Simulation summary

crystal	system	functional	remark	result
Si(100)-(2×1), with one H on each dimer atom	reaction Si-H* + B2H6 → Si-B2H5* + H2 (ligand exchange on a hydrogen-ended surface), 1.18 nm² cell	rev-vdW-DF2//r²SCAN+rVV10	not checked against measurements	E_ads before reaction (negative = bound) -0.20 eV
low-cristobalite SiO₂(101) with 4.9 single silanol groups per square nanometre	reaction O-MoCl4* + BEt3 → O-MoEtCl3* + BEt2Cl (ligand swap with a co-reactant; following O-H* + MoCl5 → O-MoCl4* + HCl; the grafted Mo is bonded to one O of the surface), 1.63 nm² cell	HSE06-D3(BJ)//r²SCAN+rVV10	not checked against measurements	E_ads before reaction (negative = bound) -0.45 eV; ΔE_rxn from the separated reactants to the separated products -0.22 eV; pre-desorption reaction energy, from separated reactants to adsorbed products -0.38 eV; desorption energy E_des (gaseous product) 0.16 eV
clean Si(001)-(2×1) surface with Ge as the topmost atomic layer	reaction Si2H6(g) → SiH3* + SiH3* (dissociative adsorption; the two halves go to neighbouring atoms of two dimers in one row) at whichever two nearby dimer atoms give the lowest path (bare Ge and bare Ge), 2.36 nm² cell	HSE06-D3(BJ)//r²SCAN+rVV10	not checked against measurements	E_ads before reaction (negative = bound) -0.75 eV; E(product) − E(separated reactants) -1.92 eV; ΔE_rxn from the separated reactants to the product, at the most favourable site found -2.18 eV